When CdHgZn2S4 (P-42m) is calculated with LDA, the volume is 21.4 Å³ per atom.
When Zn3PbSe4 (P-43m) (on the lattice of PbZn3S4) is calculated with PBEsol (remark: without LO-TO splitting), the highest zone-center phonon is 259 cm⁻¹.
When TiNbN (P4/nmm) is calculated with AM05, the theoretical band gap is 0.00 eV.
We ran BEEF-vdW on KSbTe2 (P4mm) and found that its volume is 41.1 Å³ per atom.
When BSi2As (I-42d) (-0.5% biaxial strain in the (100) plane) is calculated with HSE06, the volume is 16.0 Å³ per atom.
When BeMg2Se3 (Cc) is calculated with HSEsol+SOC, the theoretical smallest direct gap is 3.644 eV and the hole mass (harmonic mean over directions) is 0.483 m_e.
When SnCdCu2Te2S2 (Fmm2) is calculated with r²SCAN, the volume is 25.5 Å³ per atom.
When Al2In3PSb4 (R3m) (+1% biaxial strain in the (0001) plane) is calculated with r²SCAN, the strain normal to the (0001) plane is -0.535 %.